[GGA-PBEsol] orthorhombic Ti3VRu2Si4 (space group Amm2): formation energy from the elements = -0.7 eV per atom
[r²SCAN] Sn2SiGe5C2 (space group Cm): formation energy from the elements = 0.5 eV per atom
[PET-MAD-S 1.6 (machine-learned potential)] Ti2SiGe3 (space group C2): formation energy from the elements = -0.4 eV per atom
[r²SCAN] orthorhombic Sr2Ag (space group Pnma): formation energy from the elements = -0.2 eV per atom